Calculated properties

Q: What does r²SCAN+rVV10 give for orthorhombic Zr3WN6 [Iba2, No. 45]?
A: The mean refractive index change per unit pressure is 16.38 10⁻³ per GPa, the stress-optical constant C_max is 15 per TPa, the maximum acousto-optic figure of merit M2 for longitudinal waves is 32.65 10⁻¹⁵ s³/kg and the maximum n⁷p²/(ρv) for Brillouin scattering is 4050 10⁻⁹ m² s/kg.

Q: What does r2SCAN give for Ti6TaRh5 [P4/mmm]?
A: The mass density is 8.97 g/cm³, the energy relative to competing phases is 41 meV per atom, the atomisation energy per atom is 5.95 eV/atom and the total density of states (TDOS) at EF is 0.96 per eV per atom.

Q: What does r2SCAN give for the (310) surface of Zr3Ge2 [P4/mbm]?
A: The work function Φ is 3.8 eV.

Task: estimate the r2SCAN result for FeRh2Se4 [C2/m].
Answer: magnetic moment 0.0 μ_B/atom

Q: What does r2SCAN give for tetragonal AgBTe2 [I-42d, No. 122]?
A: The magnetic moment is 0.0 μ_B/atom.

Task: estimate the r2SCAN result for the (111) facet of monoclinic Sr2V3O9 [Cc, No. 9] (remark: may be polar).
Answer: γ_surf 0.7 J m⁻²

Q: What does r2SCAN give for the (10-1) facet of monoclinic YZr4N6 [C2/m, No. 12]?
A: The γ_surf is 1.0 J m⁻².

Q: What does r2SCAN give for orthorhombic Mg4TiN4 [Cmcm, No. 63] (temperature: 300)?
A: The largest principal value of the r2SCAN BTE lattice thermal conductivity tensor at room temperature is 15.45 W/mK, the lattice contribution to the thermal conductivity at room temperature (directional average, single isotope per element, r2SCAN + BTE) is 13.86 W/mK, the proportion of heat-carrying phonon scattering due to four-phonon interactions in an r2SCAN BTE calculation at room temperature is 3.4 %, the phonon mean free path at which the normalized cumulative κL reaches 0.5 (BTE with r2SCAN, T = 300 K) is 56.9 nm, the κph,a (300 K, r2SCAN BTE) is 11.91 W/mK and the lattice thermal conductivity along the b axis at room temperature (BTE, r2SCAN) is 13.52 W/mK.